We ran ωB97M-V//ωB97X-D3(BJ) on the gas-phase dissociation TiCl3(NEt2)⁻ → TiCl3⁻ + NEt2 (remark: not checked against measurements) and found that its D(0 K) is 3.03 eV.

We ran ωB97M-V//ωB97X-D3(BJ) on the gas-phase dissociation HNEt2⁺ → CH3CHNHCH2CH3⁺ + H (parent molecule: diethylamine) (remark: not checked against measurements) and found that its D(0 K) is 1.07 eV.

When the gas-phase dissociation MoMeCl2⁺ → MoCl2 + CH3⁺ is calculated with ωB97M-V//ωB97X-D3(BJ) (remark: not checked against measurements), the D(0 K) is 3.74 eV.

When the unimolecular decomposition of PtBr⁻ to Pt and Br⁻ in vacuum is calculated with ωB97M-V//ωB97X-D3(BJ) (remark: not checked against measurements; unsure, as CCSD(T) disagrees; includes a large, rough spin-orbit shift; a ground state's spin is unsure), the D(0 K) is 1.70 eV.

When the gas-phase dissociation SiHEt2⁺ → SiHEt⁺ + C2H5 is calculated with ωB97M-V//ωB97X-D3(BJ) (remark: not checked against measurements), the D(0 K) is 4.15 eV.

When the gas-phase dissociation Ir(MeCp)(C2H4)⁺ → Ir(MeCp) + C2H4⁺ is calculated with ωB97M-V//ωB97X-D3(BJ) (remark: not checked against measurements), the D(0 K) is 6.52 eV.

We ran ωB97M-V//ωB97X-D3(BJ) on the reaction CrO2F2⁺(g) → CrOF2⁺(g) + O(g) (remark: not checked against measurements; unsure, as CCSD(T) disagrees; the double hybrid and the other functionals disagree; spin-contaminated) and found that its D(0 K) is 2.34 eV.

We ran ωB97M-V//ωB97X-D3(BJ) on the gas-phase dissociation ZnH(vinyl)⁺ → ZnH + C2H3⁺ (remark: not checked against measurements) and found that its D(0 K) is 2.74 eV.

We ran ωB97M-V//ωB97X-D3(BJ) on the gas-phase dissociation GeEt3Cl⁻ → GeEt3⁻ + Cl (remark: not checked against measurements; the ion is at best metastable; a dipole-bound anion wouldn't show in this basis) and found that its D(0 K) is 2.90 eV.

We ran ωB97M-V//ωB97X-D3(BJ) on the gas-phase dissociation Ti(NMe2)(OH)2⁻ → Ti(NMe2)(OH) + OH⁻ (remark: not checked against measurements; a ground state's spin is unsure) and found that its D(0 K) is 3.62 eV.

We ran ωB97M-V//ωB97X-D3(BJ) on loss of H⁻ from gaseous FeH2(CO)⁻ to give FeH(CO) (remark: not checked against measurements) and found that its D(0 K) is 2.83 eV.

We ran ωB97M-V//ωB97X-D3(BJ) on Cl atom loss from gas-phase Si(SiH3)Cl3⁻ to give Si(SiH3)Cl2⁻ (remark: not checked against measurements) and found that its D(0 K) is 2.68 eV.